| Formula | Space group | Functional | Result |
|---|---|---|---|
| monoclinic C7H6CuIN4 | C2 | r²SCAN+rVV10 | Cu 3d PDOS per atom integrated over occupied states 9.8; normalized first moment of the occupied Cu 3d projected density of states about the VBM -0.89 eV; C 2p PDOS per atom integrated over occupied states 2.3; normalized first moment of the occupied C 2p projected density of states about the VBM -6.45 eV; N 2p PDOS per atom integrated over occupied states 2.9; normalized first moment of the occupied N 2p projected density of states about the VBM -5.83 eV |
| monoclinic Sn2MgSe4 | C2/m | r²SCAN+rVV10 | average Mg Bader charge 1.67 e; average Sn Bader charge 0.91 e; average Se Bader charge -0.87 e |
| triclinic HfNa4O4 | P-1 | HSE06 hybrid DFT | theoretical min. direct gap 4.46 eV; theoretical energy gap including spin-orbit interaction 4.41 eV; theoretical SOC-corrected minimum direct gap 4.45 eV |
| Ag3In2SbSe6 | P-3m1 | r2SCAN meta-GGA | elastic modulus c11 108 GPa; elastic modulus c12 47.9 GPa; elastic modulus c13 43.9 GPa; elastic modulus c33 83.1 GPa; elastic modulus c44 15.7 GPa; elastic modulus c14 -7.3 GPa |